Compound; Symmetry; Case; Functional; Result
Al3FeLiAs4; No. 160; -; r2SCAN; "shear modulus 33 GPa; Young's modulus 85 GPa"
Mg3Cu2O5; No. 12; double counting: following, bands: pbesol, kelvin: 600; PBEsol+DMFT at 600 K; magnetic ions' share of the states at the poorer edge of the gap by DMFT, taken as 0 if there is no gap or a wide band sets it 42 %